* Rh thermal ALD on Rh(111) with RhCl3 as the precursor and H2O as the co-reactant, doses: 10 Pa for 2 s then 100 Pa for 10 s, with 5 s purges: a mean-field microkinetic model on r2SCAN+rVV10//rev-vdW-DF2 (worse than guessing on published processes) (remark: this model missed its lab check; the slab's lower magnetic state isn't used; unlimited, CVD-like growth from an endless supply of gas, with solid Rh2O3 favoured) net GPC (Rh, 400 °C) 1.2 atoms/nm²